According to HSE06 on r²SCAN+rVV10 geometries, polar orthorhombic (Pca21) HfO2 with Y on 3.12% of the cation sites and Nb on 3.12% of the cation sites (stress-free, one quasi-random Hf30YNbO64 cell, uniform polarization reversal with the polar and spacer layers swapping roles) (remark: another path to the same state is lower) has a theoretical electronic band gap (at the transition state) of 5.08 eV. At the HSE06 on r²SCAN+rVV10 geometries level, B3 (zinc blende) AlN substitutionally doped with 4.17 cation% Hf and 4.17 anion% C (fully relaxed, single Al46Hf2C2N46 SQS) (remark: this method missed its lab check) shows a theoretical electronic band gap (counting any defect levels) of 3.64 eV. According to HSE06, monoclinic Hf0.5Zr0.5O2 of space group P21/c doped with Gd at a 6.25% cation-site fraction and F at a 3.12% anion-site fraction (fully relaxed, single Hf15Zr15Gd2O62F2 SQS) (remark: not checked against measurements; 4f levels left out) has a theoretical electronic band gap (counting any defect levels) of 5.54 eV. According to HSE06, Hf0.5Zr0.5O2 (polar orthorhombic Pca2₁) doped with Ho on 6.25% of the cation sublattice and charge-balanced by vacancies on 1.56% of O sites (fully relaxed, single Hf15Zr15Ho2O63 SQS) (remark: not checked against measurements; 4f levels left out) has a theoretical electronic band gap (counting any defect levels) of 4.96 eV. According to HSE06, polar orthorhombic (Pca21) ZrO2 with Y on 12.5% of the cation sites and F on 6.25% of the anion sites (fully relaxed, single Zr28Y4O60F4 SQS) (remark: not checked against measurements) has a theoretical electronic band gap (counting any defect levels) of 5.56 eV. According to HSE06 on r²SCAN+rVV10 geometries, wurtzite ZnO with Mg on 50% of the cation sites, with the dopants filling adjacent basal planes in turn (stress-free, Zn24Mg24O48 cell, uniform polarization reversal through the layered hexagonal structure) has a theoretical electronic band gap (at the transition state) of 3.59 eV. According to DD-PBE0 on r²SCAN+rVV10 geometries, Ruddlesden-Popper Sr5Ti4O13 ((001) film clamped to the lattice of SrMoO3, space group Cmc21) (remark: not checked against measurements) has a theoretical electronic band gap of 3.61 eV. According to DD-PBE0 on r²SCAN+rVV10 geometries, the 12-formula-unit anatase TiO2 cell containing 1 Ca_Ti and 1 oxygen vacancy (V_O) (stress-free Cm structure, most stable atomic arrangement found) (remark: not checked against measurements) has a theoretical electronic band gap of 4.16 eV. At the HSE06 level, lanthanum–aluminum co-doped tetragonal HfO2 (P42/nmc), on 6.25% and 6.25% of cation sites respectively, with 3.12% of O sites vacant as compensation (fully relaxed, single Hf28La2Al2O62 SQS) (remark: not checked against measurements; the tetragonal cell is distorted, and is tetragonal only on average) shows a theoretical electronic band gap (counting any defect levels) of 5.66 eV. According to r²SCAN+rVV10, an anatase TiO2 supercell of 8 formula units with 1 Y and 1 V substituting for Ti (stress-free Cm structure, most stable atomic arrangement found) (remark: not checked against measurements; functionals give different space groups) has a theoretical electronic band gap of 2.10 eV. At the LDA level, Ge-doped monoclinic Hf0.5Zr0.5O2 (P21/c) with 6.25% of cation sites substituted (polar-phase (001) in-plane lattice, ε∥ = -1%, this phase in its lowest-energy epitaxial orientation, single quasirandom Hf15Zr15Ge2O64 supercell) (remark: not checked against measurements) shows a theoretical electronic band gap (counting any defect levels) of 3.41 eV. According to HSE06 on r²SCAN+rVV10 geometries, ZrO2 (polar orthorhombic Pca2₁) doped with Er on 6.25% of the cation sublattice and charge-balanced by vacancies on 1.56% of O sites (fully relaxed, single Zr30Er2O63 SQS) (remark: not checked against measurements; 4f levels left out) has a theoretical electronic band gap (counting any defect levels) of 4.83 eV. At the LDA level, ZnO (wurtzite), Li content 4.17% and Y content 4.17% of cation sites (fully relaxed, single Zn44Li2Y2O48 SQS) (remark: the same calculation in HSE06 missed its lab check) shows a theoretical electronic band gap (counting any defect levels) of 0.97 eV. At the HSE06 on r²SCAN+rVV10 geometries level, rs-GaN with 2.08 cation% Li and 4.17 cation% Zr (fully relaxed, single Ga45Zr2LiN48 SQS) (remark: this method missed its lab check) shows a theoretical electronic band gap (counting any defect levels) of 1.84 eV. According to LDA, wurtzite-structure GaN with 16.7% of its cation sites occupied by Y ((0001) film, +2% epitaxial strain, one Ga40Y8N48 SQS supercell) (remark: the same calculation in HSE06 missed its lab check) has a theoretical electronic band gap (counting any defect levels) of 1.81 eV. At the HSE06 level, monoclinic HfO2 of space group P21/c doped with Y at a 6.25% cation-site fraction and F at a 3.12% anion-site fraction (fully relaxed, single Hf30Y2O62F2 SQS) (remark: not checked against measurements) shows a theoretical electronic band gap (counting any defect levels) of 5.82 eV. According to PBEsol, antipolar orthorhombic (Pbca) Hf0.5Zr0.5O2 with Sc on 6.25% of the cation sites and Ta on 6.25% of the cation sites (stress-free, one quasi-random Hf14Zr14Sc2Ta2O64 cell) (remark: not checked against measurements) has a theoretical electronic band gap (counting any defect levels) of 3.67 eV. At the HSE06 on r²SCAN+rVV10 geometries level, Hf0.5Zr0.5O2 (polar orthorhombic Pca2₁) doped with Ca on 3.12% of the cation sublattice and charge-balanced by vacancies on 1.56% of O sites ((001) film, -3% epitaxial strain, one Zr16Hf15CaO63 SQS supercell) (remark: not checked against measurements) shows a theoretical electronic band gap (counting any defect levels) of 5.19 eV. According to HSE06 on r²SCAN+rVV10 geometries, wurtzite-structure GaN with 8.33% of its cation sites occupied by Lu (film orientation (0001), +1% biaxial strain, single quasi-random Ga44Lu4N48 supercell, lowest unconstrained path located for switching 48 formula units) has a theoretical electronic band gap (at the transition state) of 2.91 eV. According to r²SCAN+rVV10, monoclinic (P21/c) ZrO2 with La on 12.5% of the cation sites and compensating vacancies on 3.12% of the O sites, with the dopants filling adjacent cation planes in turn, normal to the polar phase's a axis (no external stress, supercell composition Zr28La4O62) (remark: not checked against measurements) has a theoretical electronic band gap (counting any defect levels) of 3.82 eV. According to HSE06, AlN (wurtzite), Li content 8.33% and Si content 16.7% of cation sites (fully relaxed, single Al36Si8Li4N48 SQS) (remark: this method missed its lab check) has a theoretical electronic band gap (counting any defect levels) of 3.84 eV. According to PBEsol, P21/c ZrO2 (in-plane lattice fixed to the polar phase's (111) plane at +3% biaxial strain, most stable orientation of this phase) (remark: not checked against measurements) has a theoretical electronic band gap of 3.81 eV. At the HSE06 on r²SCAN+rVV10 geometries level, rock salt-type Al0.75Sc0.25N:B (8.33% of cations) (fully relaxed, single Al32Sc12B4N48 SQS) (remark: this method missed its lab check) shows a theoretical electronic band gap (counting any defect levels) of 3.11 eV. At the LDA level, wurtzite AlN with Zn on 16.7% of the cation sites and Zr on 16.7% of the cation sites (stress-free, one quasi-random Al32Zn8Zr8N48 cell) (remark: the same calculation in HSE06 missed its lab check) shows a theoretical electronic band gap (counting any defect levels) of 1.78 eV.